Simulation summary

With DFT-HSE06, we obtain for a (100) film of Ba1 Ge3 Pd1 (ca. 9 Å thick, outermost palladium exchanged for nickel) a computed bandgap energy of 0.00 eV.
With HISS+SOC, we obtain for Ga3 La1 Ni1 in I-4m2 a computed bandgap energy of 0.00 eV.
Calculations on Cl1 Sb1 Se1 in P3m1 with DFT (LDA) yield a computed bandgap energy of 0.82 eV.
Calculations on the (010) surface of SrAgBiSe3 in P21/m (10.4 Å film) with HLE17 yield a computed bandgap energy of 1.94 eV.
With PBEsol+D3, we obtain for ZnCd4Se5 in I-4 a computed bandgap energy of 0.52 eV.
Calculations on Ga1 Ni1 Pd1 Sc1 in F-43m with DFT-HSE06 yield a computed bandgap energy of 0.00 eV.
With DFT-PBEsol, we obtain for Al5AsTe4 in Immm a computed bandgap energy of 0.00 eV.
With mBEEF, we obtain for In2 Mg1 Se2 Te2 in C2 a computed bandgap energy of 1.65 eV.
With HISS, we obtain for Pd1 Se2 Zr6(10-10) in P-62m (12.9 Å thick film) a computed bandgap energy of 0.00 eV.
Calculations on Bi1 F1 O3 S1(0 1 0) in P2_1/m (10.6 Å thick film) with HSE12+SOC yield a computed bandgap energy of 3.49 eV.
Calculations on the (100) surface of LaRhNiSi2 in P4/nmm (6.1 Å film) with WC yield a computed bandgap energy of 0.00 eV.
With DFT-HSE06, we obtain for the (100) surface of Pd8InAl2 in C2/m (6.4 Å film) a computed bandgap energy of 0.00 eV.
With vdW-DF2, we obtain for a (11-20) film of Mg2 Pd3 Sb1 (ca. 9 Å thick, in the ordered crystal's own setting, outermost Mg sites occupied by Li) a computed bandgap energy of 0.00 eV.
With DFT-PBEsol, we obtain for As2 Ba1 Ge1(1 1 0) in I-42d (10.5 Å thick film) a computed bandgap energy of 0.77 eV.
Calculations on the (100) surface of Sr4PbS5 in I4/mmm (6.3 Å film) with DFT-HSE06 yield a computed bandgap energy of 0.64 eV.
Calculations on a (010) film of Ru2Si (about 8 Å thick, with Co for the outermost Ru) with HSE12 yield a computed bandgap energy of 0.00 eV.
With DFT-HSE06, we obtain for Hf2NbC3 in P-3m1 a computed bandgap energy of 0.00 eV.
Calculations on Pd1 Sn1(10-10) in P6_3/mmc (3.5 Å thick film) with DFT-r2SCAN yield a computed bandgap energy of 0.00 eV. As measured, bulk Pd1 Sn1 (B31, Pnma) has a band gap of 0 eV (a metal, no gap).
Calculations on half-Heusler TaCoSn in F-43m with DFT-HSE06 yield a computed bandgap energy of 1.53 eV.
With PBEsol+DMFT, we obtain for Al3 Mn4 Zn1 in Im-3m a computed bandgap energy of 0.00 eV.
Calculations on Al2 Ca2 Ga1(0 1 0) in C2/m (6.7 Å thick film) with DFT (LDA) yield a computed bandgap energy of 0.00 eV.
Calculations on Br2 Cl4 Rb2 Ti1 in I4/mmm with DFT-PBEsol yield a computed bandgap energy of 1.72 eV.
Calculations on Rb2AuCuTe2 in C2/m with revTPSS yield a computed bandgap energy of 1.49 eV.
With DFT-HSE06, we obtain for Hf2 Sb1(0 0 1) in I4/mmm (9.4 Å thick film) a computed bandgap energy of 0.00 eV.